Computed values

Compound & System & Theory & Remark & net GPC (Ir, 100 °C) [atoms/nm²] \\
\hline
thermal ALD of Ir on Ir(111) from Ir(cod)Cp, then H2O2 & doses: 10 Pa for 2 s then 100 Pa for 10 s, with 5 s purges, cod: 1,5-cyclooctadiene & a mean-field microkinetic model on optB88-vdW//rev-vdW-DF2 (worse than guessing on published processes) & this model missed its lab check; the model has no sink for the precursor's carbon, so any that stays limits growth; no growth of Ir, with solid C favoured; that may be false, as this functional puts deposition too far uphill & 0.00 \\